Relaxed structures from a DFT study of these cases:
- an O vacancy with added F near the interface of amorphous Al2O3 on amorphous SiO2
- an O vacancy near the interface of amorphous Al2O3 on amorphous SiO2

They can include metastable forms and reference structures, such as a clean host or a free molecule. Learned potentials proposed many of the starting structures, and made any amorphous part.

A periodic cell (Al52FO147Si35, charge -1), relaxed in r2SCAN:
235
Lattice="11 0 0 0 11 0 0 0 24.3453" pbc="T T T"
Al 2.39 8.465 0.031
Al 5.35 1.028 0.126
Al 2.493 2.943 0.131
O 2.886 6.361 0.201
Si 7.122 7.438 0.242
O 4.201 8.718 0.324
O 1.039 1.984 0.357
Si 8.894 5.177 0.422
O 4.064 2.184 0.492
Al 5.998 4.84 0.589
O 2.426 10.331 0.572
Al 0.917 0.241 0.752
Al 10.505 2.831 0.852
O 7.648 4.372 1.146
O 9.413 1.566 1.162
O 6.063 6.567 1.173
Al 9.84 7.792 1.238
O 8.084 8.346 1.226
Al 3.878 10.005 1.616
O 5.151 0.222 1.725
O 2.629 3.735 1.747
O 9.534 6.069 1.653
O 1.867 8.042 1.672
Al 2.378 6.359 1.937
O 5.427 4.126 2.068
Al 4.157 2.975 2.172
O 10.895 3.567 2.404
O 0.633 10.887 2.487
Al 8.506 1.296 2.573
O 10.52 8.562 2.6
Al 7.387 9.12 2.825
O 7.496 10.863 2.784
O 1.155 5.57 2.897
Al 5.415 6.822 2.92
O 5.75 8.526 2.865
Al 1.268 9.211 2.886
Al 7.124 4.142 3.015
Al 10.298 5.175 3.011
O 7.081 2.302 3.096
Al 1.508 3.732 3.176
O 3.67 6.478 3.198
O 3.063 9.904 3.159
Al 5.923 0.893 3.269
O 4.411 2.017 3.616
O 8.745 4.423 3.711
Al 0.332 0.903 3.907
O 1.656 2.04 3.86
O 6.344 5.642 3.912
O 9.613 1.397 3.952
O 8.349 8.334 4.031
Al 10.204 8.017 4.33
O 2.761 4.12 4.402
O 10.192 6.278 4.367
O 1.02 8.513 4.494
Al 3.849 10.3 4.674
O 5.532 10.841 4.664
Al 3.034 5.79 4.827
Al 3.144 2.371 4.968
Al 9.418 2.378 5.424
O 10.876 3.344 5.428
Al 9.155 5.207 5.4
O 0.276 10.911 5.408
O 2.99 0.559 5.572
O 3.552 8.807 5.57
Al 6.232 5.965 5.753
Al 7.928 8.223 5.78
O 4.412 5.75 5.859
O 8.004 6.392 6.022
O 6.119 7.769 6.032
Al 1.873 8.322 5.989
O 8.398 3.655 6.095
O 9.844 8.498 6.07
O 7.95 10.058 6.064
Al 6.488 0.033 6.223
O 1.995 6.583 6.191
Al 9.694 10.385 6.4
O 6.58 1.687 6.527
Al 1.601 0.152 6.563
O 3.51 2.992 6.63
O 9.527 1.207 6.712
O 10.318 5.47 6.8
Al 4.759 8.527 6.818
O 6.11 4.611 7.01
Al 0.003 3.895 7.068
Al 7.096 3.171 7.154
Al 4.348 4.548 7.293
O 1.656 9.527 7.333
O 5.606 9.995 7.272
O 1.275 1.443 7.69
O 1.562 4.209 7.733
Al 1.855 5.926 7.947
Al 9.885 6.728 7.913
O 10.059 10.445 8.172
Al 10.515 1.253 8.315
Al 2.578 2.78 8.252
O 10.126 3.047 8.394
O 3.558 5.824 8.415
O 3.943 8.678 8.363
O 8.777 8.022 8.51
O 0.517 6.931 8.613
O 8.722 5.59 8.842
O 4.28 3.49 8.885
O 7.312 3.264 8.966
Al 2.451 9.338 8.987
Al 5.635 9.584 9.037
Al 8.91 9.627 9.223
Al 8.958 3.918 9.398
Al 7.704 6.915 9.4
O 7.285 10.263 9.4
O 5.173 0.474 9.522
O 6.189 7.78 9.47
Al 5.758 3.65 9.834
O 1.962 2.656 9.943
O 2.561 10.869 9.888
O 10.898 0.933 10.15
O 1.76 5.399 10.223
Al 3.661 5.461 10.252
O 1.948 8.308 10.333
Al 6.727 0.724 10.401
O 5.527 5.291 10.421
Al 0.826 6.928 10.501
F 4.676 9.333 10.61
Al 1.615 1.15 10.788
O 8.37 1.271 10.755
O 9.5 9.837 10.83
Al 4.167 0.001 10.887
O 9.78 4.041 10.923
Si 9.664 0.386 11.149
O 7.713 6.737 11.15
O 10.227 7.223 11.059
O 5.939 2.508 11.168
Al 5.786 7.043 11.182
Al 1.523 3.859 11.252
O 3.951 6.958 11.256
O 3.318 4.118 11.689
O 5.84 0.048 11.87
Si 2.888 8.18 11.896
O 3.128 0.851 12.047
Si 9.031 7.058 12.1
O 0.961 2.218 12.185
O 7.613 4.067 12.334
Si 9.218 4.27 12.423
O 1.64 7.069 12.381
Si 6.434 3.061 12.643
O 10.093 0.595 12.694
O 0.816 4.678 12.66
O 6.014 7.907 12.722
O 9.337 5.76 13.021
O 8.608 8.232 13.128
Si 10.77 1.945 13.291
Si 3.687 4.028 13.281
Si 6.143 0.313 13.438
O 9.729 3.145 13.438
O 5.296 3.949 13.393
O 6.87 1.77 13.529
Si 1.503 5.854 13.478
Si 3.285 1.054 13.672
Si 7.109 8.485 13.732
O 3.141 2.645 13.962
O 2.977 5.309 14.001
O 6.993 10.1 14.031
O 4.707 0.478 14.165
O 2.191 0.183 14.468
O 0.628 6.408 14.703
O 0.155 1.668 14.83
O 7.009 7.803 15.206
Si 1.104 0.616 15.58
Si 10.969 6.533 16.151
O 0.317 10.349 16.155
O 9.794 5.446 16.427
O 10.332 8.003 16.413
O 1.838 1.342 16.801
Si 6.853 7.89 16.798
O 1.147 6.307 17.225
O 5.389 7.337 17.219
Si 10.694 9.34 17.243
O 7.083 9.461 17.27
O 7.788 6.769 17.506
O 8.159 1.227 17.578
O 1.721 3.777 17.661
Si 8.83 5.564 17.733
O 3.194 8.366 17.915
O 8.181 4.06 17.954
O 9.447 10.009 18.002
Si 7.966 10.624 18.036
Si 1.876 2.248 18.109
Si 1.858 5.281 18.224
O 3.416 5.731 18.257
Si 4.214 7.155 18.276
O 0.69 8.973 18.452
Si 8.009 2.555 18.57
O 3.307 2.022 18.839
O 9.732 6.126 18.97
Si 2.187 9.012 18.994
O 0.753 1.753 19.195
O 6.522 2.311 19.208
O 2.598 10.532 19.261
O 7.292 10.791 19.515
O 1.101 5.29 19.669
O 9.057 2.454 19.828
O 4.72 7.297 19.829
Si 3.329 0.804 19.91
Si 6.34 0.968 20.124
O 4.836 0.416 20.201
Si 10.661 5.784 20.256
O 2.332 8.124 20.341
Si 0.804 1.431 20.801
O 9.72 4.732 21.035
Si 3.672 7.548 21.052
O 2.392 1.258 21.179
Si 9.58 3.163 21.206
O 10.976 0.14 21.279
O 10.977 6.863 21.384
O 6.65 1.346 21.631
O 0.077 2.647 21.572
O 3.391 6.228 21.922
O 4.308 8.677 22.016
O 9.923 9.01 22.125
O 8.557 2.873 22.416
Si 10.121 10.548 22.543
Si 0.009 7.9 22.613
O 8.694 0.27 22.739
Si 7.716 1.547 22.812
O 1.524 8.381 22.908
O 2.496 4.096 23.228
Si 3.437 5.392 23.307
Si 5.065 9.174 23.325
O 5.156 10.745 23.354
O 6.468 8.37 23.477
O 4.968 4.93 23.594
O 8.002 6.25 23.877
O 10.869 10.547 23.954
O 10.487 7.398 24.058
O 6.863 1.783 24.157
O 10.002 4.2 24.218

A periodic cell (Al52FO147Si35, charge +1), relaxed in r2SCAN:
235
Lattice="11 0 0 0 11 0 0 0 24.3453" pbc="T T T"
Al 5.503 1.025 0.101
Al 2.579 2.852 0.106
Si 7.161 7.431 0.209
O 4.046 8.915 0.223
O 1.042 2.02 0.279
O 3.149 6.088 0.347
Si 8.927 5.201 0.382
O 4.163 2.113 0.454
Al 6.035 4.783 0.557
O 2.271 10.58 0.658
Al 0.599 0.394 0.89
Al 10.639 2.943 0.855
O 7.709 4.354 1.117
O 6.147 6.513 1.149
Al 9.957 7.763 1.125
O 8.209 8.338 1.13
O 9.778 1.494 1.309
Al 3.811 10.192 1.544
O 1.936 8.136 1.565
O 5.231 0.23 1.729
O 9.55 6.075 1.652
O 2.676 3.496 1.805
Al 2.579 6.516 1.904
O 5.492 3.995 2.018
Al 4.241 2.824 2.162
O 0.065 3.748 2.393
O 10.629 8.496 2.515
Al 8.63 1.273 2.598
O 0.611 10.937 2.647
Al 7.58 9.11 2.713
O 5.974 8.529 2.756
Al 1.304 9.265 2.833
O 7.621 10.845 2.78
Al 7.146 4.061 2.945
Al 5.576 6.864 2.87
Al 10.195 5.145 3.01
O 7.165 2.234 3.102
O 1.57 5.692 3.143
O 3.084 9.987 3.128
Al 1.675 3.816 3.227
O 3.851 6.67 3.177
Al 6.022 0.797 3.294
O 4.452 1.911 3.672
O 8.748 4.357 3.703
O 6.384 5.54 3.821
O 9.646 1.397 4.05
O 8.56 8.42 3.993
Al 0.367 0.931 4.076
O 1.606 2.179 4.115
Al 10.308 7.966 4.258
O 3.03 4.156 4.445
O 10.25 6.223 4.356
O 0.993 8.636 4.481
Al 2.951 5.914 4.603
Al 3.829 10.392 4.655
O 5.562 10.737 4.71
Al 3.217 2.418 5.048
Al 9.241 5.074 5.433
Al 9.287 2.37 5.483
O 10.614 3.511 5.53
O 6.27 7.732 5.452
O 3.483 8.851 5.478
Al 6.334 5.867 5.581
O 0.296 10.901 5.592
O 3.022 0.603 5.669
Al 8.003 8.165 5.651
O 4.391 6.2 5.864
O 8.056 6.334 6.019
Al 1.833 8.435 5.977
O 8.16 3.583 6.062
O 1.918 6.684 6.067
Al 4.788 8.011 6.23
O 9.881 8.346 6.183
O 7.923 9.929 6.205
Al 6.361 10.775 6.352
Al 9.665 10.398 6.484
Al 1.645 0.241 6.705
O 6.412 1.44 6.722
O 3.462 3.082 6.732
O 9.431 1.205 6.766
O 5.895 4.531 6.766
O 10.322 5.548 6.842
Al 6.858 3.054 7.114
Al 10.896 3.957 7.197
O 5.409 9.398 7.24
Al 4.211 4.738 7.264
O 1.896 9.567 7.458
O 1.156 1.607 7.684
O 1.491 4.358 7.731
Al 9.793 6.987 7.653
Al 1.731 6.086 7.765
O 10.018 10.464 8.239
Al 2.443 2.934 8.291
O 3.455 6.168 8.288
Al 10.406 1.321 8.367
O 9.989 3.105 8.475
O 0.447 7.131 8.49
O 8.67 8.118 8.564
O 8.679 5.619 8.766
O 7.081 3.304 8.891
O 3.995 3.889 8.977
Al 5.731 9.246 8.979
Al 2.481 9.615 9.175
Al 8.736 9.755 9.228
O 7.036 10.397 9.258
Al 8.717 3.954 9.417
Al 7.751 6.891 9.435
O 6.145 7.632 9.524
O 5.063 1.477 9.594
O 2.365 0.248 9.719
O 4.2 9.684 9.678
Al 5.521 3.417 9.89
O 1.786 2.873 9.957
Al 3.657 5.442 10.095
O 10.824 0.985 10.175
O 1.758 5.594 10.235
Al 6.642 0.972 10.341
Al 0.685 7.022 10.259
O 1.912 8.409 10.409
O 8.339 1.357 10.477
O 5.48 5.187 10.461
Al 4.081 0.325 10.564
Al 1.476 1.371 10.817
O 9.26 9.952 10.855
Si 9.546 0.5 11.127
O 9.281 4.09 11.05
O 3.996 6.995 11.098
O 10.274 7.371 11.132
O 7.758 6.715 11.167
Al 1.503 4.042 11.311
Al 5.853 6.793 11.264
O 6.182 2.685 11.352
O 5.692 0.064 11.632
Si 2.902 7.993 11.711
O 3.269 4.153 11.758
O 2.993 0.926 11.909
Si 9.047 7.139 12.142
O 0.842 2.39 12.205
F 3.523 9.315 12.288
Si 9.043 4.381 12.62
O 0.792 4.991 12.583
O 9.892 0.801 12.663
O 1.947 7.333 12.781
O 5.947 7.647 12.79
Si 6.41 3.072 12.91
O 7.493 4.217 13.025
O 9.355 5.886 13.083
O 8.509 8.307 13.103
Si 5.971 0.244 13.269
Si 10.686 2.055 13.341
Si 3.562 3.958 13.371
O 6.803 1.618 13.537
Si 3.109 1.019 13.559
O 9.792 3.34 13.572
O 5.135 3.782 13.597
Si 1.529 5.961 13.603
Si 7.008 8.387 13.756
O 2.915 2.577 13.949
O 6.719 9.984 13.867
O 4.542 0.443 13.975
O 2.902 5.23 14.133
O 2.017 0.086 14.29
O 0.089 1.629 14.833
O 0.588 6.477 14.77
O 7.01 7.795 15.255
Si 1.034 0.523 15.52
O 0.215 10.289 16.116
Si 10.97 6.468 16.245
O 9.774 5.392 16.427
O 10.364 7.926 16.584
O 1.897 1.184 16.698
Si 6.851 7.819 16.863
O 1.167 6.099 17.245
O 5.4 7.2 17.235
Si 10.701 9.322 17.31
O 7.072 9.386 17.355
O 8.151 1.15 17.601
O 7.814 6.714 17.553
O 1.638 3.552 17.714
Si 8.831 5.482 17.749
O 3.112 8.047 17.849
O 8.178 3.984 17.933
Si 1.877 2.007 18.075
O 9.447 9.953 18.083
Si 7.963 10.56 18.103
Si 1.879 5.061 18.236
O 3.456 5.468 18.23
Si 4.207 6.921 18.261
O 0.772 9.083 18.482
Si 8.033 2.494 18.573
O 3.305 1.867 18.829
Si 2.284 8.883 18.941
O 9.76 5.973 18.994
O 0.78 1.333 19.106
O 2.989 10.308 19.096
O 6.561 2.285 19.246
O 7.32 10.763 19.593
O 1.153 5.145 19.692
O 9.116 2.404 19.809
O 4.696 7.128 19.813
Si 3.421 0.634 19.877
Si 6.408 0.974 20.199
Si 10.716 5.651 20.262
O 2.362 8.063 20.338
O 4.909 0.464 20.369
Si 0.832 1.191 20.744
O 2.389 0.9 21.12
O 9.805 4.628 21.121
Si 3.704 7.493 21.052
Si 9.748 3.04 21.171
O 0.292 2.581 21.345
O 0.059 6.792 21.323
O 10.895 0.077 21.44
O 6.8 1.414 21.679
O 4.372 8.694 21.924
O 3.43 6.244 22.022
O 9.902 8.854 22.206
O 8.924 2.592 22.489
Si 0.07 7.782 22.57
Si 10.079 10.379 22.661
O 1.533 8.428 22.846
O 8.626 0.024 22.91
Si 7.862 1.44 22.864
O 2.623 4.003 23.208
Si 3.571 5.296 23.326
Si 5.049 9.209 23.266
O 5.257 10.773 23.313
O 5.129 4.825 23.484
O 6.407 8.358 23.527
O 8.061 6.267 23.831
O 10.651 7.193 24.023
O 10.819 10.336 24.111
O 7.056 1.743 24.237
O 10.039 4.221 24.211
Al 2.22 8.903 24.313

A periodic cell (Al52FO147Si35, charge +1), relaxed in r2SCAN:
235
Lattice="11 0 0 0 11 0 0 0 24.3453" pbc="T T T"
Al 2.392 8.398 0.023
Al 5.354 1 0.124
Al 2.509 2.915 0.126
O 2.88 6.345 0.175
Si 7.132 7.415 0.224
O 4.198 8.699 0.348
O 1.058 1.956 0.363
Si 8.913 5.156 0.397
O 4.079 2.163 0.505
Al 6.014 4.812 0.567
O 2.382 10.287 0.589
Al 0.884 0.216 0.739
Al 10.529 2.812 0.832
O 7.667 4.349 1.132
O 9.455 1.541 1.171
O 6.08 6.542 1.163
Al 9.854 7.765 1.202
O 8.095 8.312 1.226
O 9.553 6.043 1.639
Al 3.838 10.007 1.594
O 5.139 0.19 1.732
O 1.868 7.988 1.679
O 2.65 3.723 1.754
Al 2.394 6.307 1.909
O 5.452 4.114 2.069
Al 4.181 2.957 2.167
O 10.93 3.55 2.392
O 0.622 10.865 2.491
Al 8.513 1.267 2.552
O 10.516 8.534 2.576
Al 7.417 9.095 2.804
Al 1.26 9.192 2.843
O 7.499 10.838 2.771
Al 5.451 6.774 2.894
Al 7.146 4.107 2.982
Al 10.332 5.154 2.979
O 1.209 5.543 2.962
O 5.81 8.463 2.952
O 7.095 2.273 3.099
Al 5.934 0.863 3.243
Al 1.53 3.685 3.179
O 3.706 6.431 3.155
O 3.071 9.867 3.169
O 4.425 1.997 3.624
O 8.774 4.377 3.691
Al 0.324 0.879 3.899
O 1.667 1.995 3.88
O 6.385 5.616 3.926
O 9.602 1.353 3.96
O 8.389 8.393 4.074
O 10.166 6.275 4.317
Al 10.196 8.004 4.3
O 2.775 4.064 4.429
O 0.971 8.568 4.49
Al 3.039 5.756 4.732
Al 3.87 10.288 4.666
O 5.554 10.839 4.674
Al 3.164 2.339 4.974
Al 9.131 5.195 5.33
Al 9.413 2.37 5.397
O 10.895 3.285 5.422
O 0.249 10.906 5.447
O 3.006 0.536 5.596
O 3.558 8.81 5.614
Al 6.224 5.939 5.748
O 4.403 5.711 5.808
Al 7.881 8.223 5.777
Al 1.868 8.339 5.933
O 8.018 6.399 6.027
O 8.387 3.651 6.067
O 1.991 6.596 6.073
O 7.973 10.04 6.111
Al 6.501 0.036 6.213
O 6.104 7.726 6.153
O 9.847 8.352 6.169
Al 9.698 10.425 6.424
Al 1.597 0.164 6.564
O 6.547 1.666 6.641
O 9.488 1.231 6.736
O 3.519 2.964 6.692
O 10.318 5.477 6.71
Al 4.725 8.513 6.881
Al 10.978 3.917 7.021
O 6.1 4.6 7.029
Al 7.118 3.171 7.153
Al 4.333 4.553 7.244
O 5.599 9.986 7.248
O 1.684 9.519 7.336
Al 9.809 6.925 7.555
O 1.279 1.437 7.725
O 1.536 4.239 7.706
Al 1.834 5.956 7.758
Al 2.508 2.809 8.249
O 10.128 10.475 8.177
Al 10.502 1.304 8.319
O 3.521 5.888 8.317
O 10.137 3.098 8.379
O 0.478 6.982 8.421
O 8.772 8.118 8.506
O 3.992 8.754 8.54
O 8.738 5.691 8.744
O 7.368 3.297 8.967
O 4.238 3.642 8.988
Al 2.415 9.389 8.977
Al 5.726 9.602 8.973
Al 8.941 9.707 9.215
Al 8.995 4.045 9.339
O 7.323 10.386 9.335
Al 7.761 6.992 9.387
O 6.229 7.91 9.604
O 5.055 0.126 9.673
Al 5.834 3.653 9.824
O 1.936 2.714 9.959
O 2.443 10.823 10.02
Al 3.708 5.31 10.095
O 10.813 1.02 10.182
O 1.76 5.475 10.219
Al 0.639 6.854 10.184
O 1.865 8.233 10.33
O 5.598 5.289 10.405
Al 6.663 0.64 10.509
Al 1.529 1.242 10.835
O 9.524 9.846 10.831
O 9.807 4.148 10.887
O 8.271 1.192 10.981
Al 4.018 10.949 11.049
O 5.881 2.388 11.089
O 7.783 6.727 11.124
O 4.016 6.916 11.084
Si 9.643 0.387 11.224
Al 5.893 6.956 11.201
O 10.327 7.236 11.184
Al 1.506 3.961 11.298
Si 2.851 7.868 11.594
O 3.316 4.161 11.696
F 3.6 9.293 11.91
O 5.699 10.895 11.928
O 3.031 0.913 12.117
Si 9.055 7.052 12.143
O 0.929 2.369 12.209
O 7.583 3.959 12.171
Si 9.164 4.266 12.372
Si 6.418 2.961 12.577
O 0.901 4.952 12.637
O 10.212 0.589 12.723
O 5.987 7.815 12.74
O 2.023 7.385 12.837
O 9.243 5.725 13.04
O 8.573 8.229 13.13
Si 10.77 1.993 13.331
O 5.316 3.883 13.321
Si 3.708 4.03 13.29
O 9.688 3.159 13.392
Si 6.054 0.235 13.494
O 6.813 1.675 13.476
Si 1.629 5.962 13.623
Si 3.212 1.094 13.755
Si 7.078 8.411 13.778
O 3.126 2.684 14.007
O 3.074 5.306 14.069
O 6.904 10.023 14.065
O 4.625 0.456 14.206
O 2.1 0.205 14.488
O 0.661 6.429 14.792
O 0.144 1.76 14.87
O 7.006 7.73 15.233
Si 1.027 0.646 15.635
Si 10.957 6.539 16.232
O 0.19 10.398 16.164
O 9.784 5.44 16.442
O 10.312 8.01 16.441
O 1.821 1.325 16.834
Si 6.847 7.847 16.84
O 5.376 7.297 17.218
O 1.124 6.307 17.307
O 7.075 9.426 17.279
Si 10.654 9.351 17.279
O 7.781 6.731 17.544
O 8.139 1.189 17.61
O 1.713 3.764 17.659
Si 8.821 5.52 17.758
O 3.194 8.348 17.91
O 8.174 4.016 17.955
Si 1.861 2.244 18.146
O 9.414 9.972 18.08
Si 7.935 10.591 18.083
Si 1.853 5.252 18.268
O 3.407 5.71 18.282
Si 4.205 7.133 18.288
O 0.702 8.997 18.436
Si 7.991 2.523 18.599
O 3.29 2.019 18.874
O 9.735 6.066 18.986
Si 2.194 9.007 18.99
O 0.73 1.748 19.217
O 6.503 2.288 19.233
O 2.605 10.525 19.259
O 7.246 10.762 19.55
O 1.099 5.218 19.71
O 4.722 7.292 19.832
Si 3.311 0.793 19.939
O 9.034 2.435 19.862
Si 6.313 0.955 20.16
O 4.811 0.408 20.252
Si 10.659 5.736 20.279
O 2.328 8.11 20.333
Si 0.778 1.405 20.821
Si 3.663 7.527 21.047
O 9.711 4.71 21.082
O 2.363 1.229 21.204
Si 9.563 3.14 21.239
O 10.952 0.104 21.279
O 10.99 6.844 21.369
O 0.053 2.609 21.61
O 6.625 1.345 21.667
O 3.381 6.193 21.899
O 4.288 8.636 22.042
O 9.902 8.97 22.133
O 8.546 2.853 22.459
Si 10.095 10.511 22.539
Si 0.011 7.875 22.596
O 8.67 0.234 22.739
Si 7.71 1.52 22.833
O 1.52 8.369 22.904
O 2.495 4.068 23.229
Si 3.436 5.364 23.281
Si 5.054 9.15 23.334
O 5.126 10.722 23.364
O 6.468 8.362 23.485
O 4.965 4.908 23.592
O 8.01 6.227 23.863
O 10.503 7.342 24.039
O 10.832 10.512 23.961
O 6.88 1.738 24.201
O 10.03 4.182 24.211

A periodic cell (Al52FO147Si35, charge -1), relaxed in r2SCAN:
235
Lattice="11 0 0 0 11 0 0 0 24.3453" pbc="T T T"
Al 5.44 1.069 0.101
Al 2.493 2.868 0.072
O 0.94 2.043 0.22
O 3.983 8.962 0.248
O 3.008 6.155 0.304
Si 7.064 7.506 0.28
O 4.125 2.197 0.434
Si 8.815 5.249 0.419
Al 5.921 4.891 0.61
O 2.206 10.628 0.617
Al 10.494 2.926 0.799
Al 0.51 0.407 0.852
O 7.582 4.427 1.138
O 9.661 1.444 1.221
O 6.003 6.615 1.185
Al 9.847 7.811 1.216
O 8.087 8.383 1.238
O 1.822 8.169 1.577
Al 3.716 10.264 1.555
O 5.156 0.272 1.71
O 2.571 3.546 1.73
O 9.48 6.109 1.651
Al 2.366 6.49 1.877
Al 4.147 2.938 2.146
O 5.373 4.142 2.08
O 10.858 3.612 2.375
Al 8.544 1.312 2.57
O 10.518 8.542 2.603
O 0.51 10.921 2.586
O 1.164 5.606 2.811
Al 7.433 9.152 2.844
O 7.515 10.896 2.772
Al 5.389 6.873 2.936
O 5.83 8.534 2.935
Al 1.223 9.271 2.892
O 7.096 2.326 3.029
Al 7.093 4.179 3.007
Al 10.286 5.222 2.98
Al 1.495 3.751 3.131
O 3.016 10.015 3.128
O 3.633 6.584 3.174
Al 5.942 0.91 3.282
O 4.397 2.01 3.62
O 8.723 4.464 3.684
O 1.587 2.088 3.923
O 6.317 5.669 3.898
Al 0.279 0.942 4.007
O 9.564 1.444 4.004
O 8.416 8.47 4.106
O 10.186 6.306 4.34
O 2.75 4.154 4.354
Al 10.215 8.039 4.368
O 0.977 8.634 4.535
Al 3.834 10.377 4.65
Al 3.015 5.837 4.744
O 5.54 10.865 4.698
Al 3.112 2.418 4.974
Al 9.134 5.216 5.373
Al 9.36 2.415 5.478
O 10.798 3.392 5.489
O 3.583 8.863 5.478
O 0.2 10.961 5.513
O 2.96 0.616 5.582
Al 6.196 5.99 5.743
O 4.382 5.765 5.792
Al 7.85 8.235 5.794
O 7.97 6.418 5.972
O 1.967 6.658 6.044
Al 1.937 8.431 5.996
O 8.315 3.69 6.077
O 6.072 7.798 6.079
O 9.825 8.383 6.22
O 7.908 10.038 6.201
Al 6.407 0.004 6.319
Al 9.643 10.458 6.491
Al 1.587 0.233 6.627
O 6.518 1.673 6.553
O 3.484 3.052 6.651
O 10.297 5.557 6.744
O 9.427 1.265 6.786
Al 4.608 8.452 6.891
O 6.066 4.627 6.987
Al 10.937 3.991 7.118
Al 7.038 3.175 7.159
Al 4.32 4.616 7.256
O 1.743 9.626 7.352
O 5.497 9.956 7.42
O 1.192 1.597 7.649
Al 9.906 6.999 7.641
O 1.523 4.35 7.708
Al 1.89 6.063 7.759
Al 2.485 2.9 8.23
O 10.045 10.516 8.23
O 3.565 5.952 8.306
Al 10.479 1.345 8.355
O 10.097 3.133 8.469
O 0.547 7.048 8.474
O 8.811 8.11 8.606
O 8.78 5.616 8.756
O 7.259 3.238 8.947
Al 2.889 9.421 8.941
O 4.118 3.715 8.967
Al 5.876 9.335 9.077
Al 8.9 9.727 9.293
Al 8.85 3.974 9.426
Al 7.861 6.884 9.434
O 7.245 10.384 9.436
O 2.598 0.143 9.61
O 6.292 7.668 9.551
O 5.284 1.419 9.651
O 1.892 2.81 9.918
Al 5.656 3.338 9.891
O 4.444 9.631 9.995
Al 3.772 5.354 10.066
O 10.959 0.952 10.16
Al 0.831 7.005 10.242
O 1.858 5.533 10.26
O 5.596 5.141 10.428
O 2.07 8.367 10.363
Al 6.827 0.936 10.46
Al 4.228 0.29 10.566
Al 1.651 1.257 10.706
O 8.505 1.325 10.694
O 9.506 9.886 10.895
O 9.389 4.096 11.06
O 4.104 6.914 11.118
O 10.407 7.304 11.136
Si 9.749 0.434 11.181
O 7.877 6.666 11.173
Al 5.944 6.782 11.222
Al 1.614 3.967 11.284
O 6.314 2.687 11.413
O 5.858 0.084 11.742
O 3.385 4.078 11.748
Si 3.01 7.954 11.673
O 3.115 0.842 11.899
Si 9.17 7.091 12.135
O 1.006 2.323 12.159
F 3.587 9.198 12.439
Si 9.162 4.349 12.629
O 0.898 4.87 12.606
O 10.16 0.681 12.719
O 2.01 7.248 12.707
O 6.066 7.652 12.76
Si 6.526 3.072 12.963
O 7.625 4.202 13.098
O 9.487 5.851 13.104
O 8.628 8.257 13.115
Si 10.873 2.021 13.309
Si 6.103 0.24 13.351
Si 3.674 3.918 13.355
Si 3.236 0.96 13.542
O 9.901 3.251 13.523
O 5.246 3.801 13.629
Si 1.63 5.901 13.562
O 6.889 1.637 13.66
Si 7.117 8.371 13.737
O 3.058 2.522 13.936
O 6.871 9.973 13.937
O 4.648 0.386 14.032
O 3.003 5.187 14.121
O 2.132 0.054 14.304
O 0.273 1.695 14.838
O 0.711 6.418 14.765
O 7.065 7.754 15.244
Si 1.159 0.541 15.508
O 0.287 10.336 16.104
Si 0.044 6.472 16.208
O 9.84 5.408 16.433
O 10.435 7.945 16.498
O 2.014 1.181 16.712
Si 6.891 7.809 16.84
Si 10.745 9.336 17.247
O 1.195 6.139 17.281
O 5.445 7.194 17.257
O 7.093 9.384 17.33
O 8.189 1.153 17.561
O 7.863 6.722 17.551
O 1.69 3.58 17.706
Si 8.89 5.5 17.748
O 3.156 8.078 17.84
O 8.242 3.993 17.93
O 9.474 9.946 18.014
Si 1.935 2.034 18.063
Si 7.994 10.562 18.057
Si 1.901 5.086 18.256
O 3.477 5.5 18.27
Si 4.239 6.95 18.277
O 0.789 9.082 18.442
Si 8.067 2.492 18.54
O 3.343 1.905 18.86
Si 2.295 8.902 18.918
O 9.793 6.003 19.011
O 0.817 1.366 19.073
O 2.983 10.335 19.074
O 6.578 2.283 19.18
O 7.354 10.774 19.55
O 1.158 5.139 19.707
O 9.125 2.367 19.793
O 4.702 7.182 19.832
Si 3.439 0.642 19.873
Si 6.428 0.98 20.15
O 4.937 0.44 20.323
Si 10.72 5.637 20.292
O 2.348 8.087 20.317
Si 0.845 1.211 20.709
O 2.395 0.897 21.109
O 9.764 4.596 21.084
Si 3.679 7.52 21.061
Si 9.753 3.009 21.158
O 0.317 2.607 21.307
O 10.857 0.118 21.354
O 0.06 6.712 21.422
O 6.8 1.461 21.62
O 4.33 8.712 21.949
O 3.385 6.248 21.985
O 9.934 8.867 22.069
O 8.966 2.513 22.477
Si 0.039 7.799 22.596
Si 10.051 10.386 22.569
Si 7.839 1.407 22.831
O 8.563 10.967 22.801
O 1.518 8.407 22.86
O 2.558 4.024 23.17
Si 3.48 5.333 23.324
Si 4.977 9.267 23.296
O 5.154 10.838 23.287
O 5.041 4.889 23.518
O 6.355 8.456 23.577
O 7.953 6.344 23.884
O 10.789 10.376 24.007
O 10.533 7.348 24.063
O 7.022 1.715 24.187
O 9.888 4.249 24.195
Al 2.154 8.923 24.343
